CsCuS (Cmcm) | r²SCAN+D3(BJ) (remark: doubtful: it includes the strain energy of another functional's geometry) | formation energy -0.90 eV/atom